Calculated properties

According to ωB97M-V/SMD//B3LYP-D4 with no outer waters, the [BiCl3(H2O)3] species in an aqueous medium (oct., spin mult. 1) has an IAO partial charge of Bi of 1.46 e, an average Cl ligand charge (IAO) of -0.58 e, an IAO charge per coordinated H2O (avg.) of 0.09 e and an intrinsic atomic orbital (IAO) charge of the most positive hydrogen of 0.426 e.